Within DFT-LDA, Fe3RuY2 (space group P63/mmc, no. 194) is found to have a DOS within ~0.4 eV of EF of 1.134 states/eV per atom, a spin polarization near EF of -18.81 % and a largest single-site spin moment (m_max) of 1.493 μB.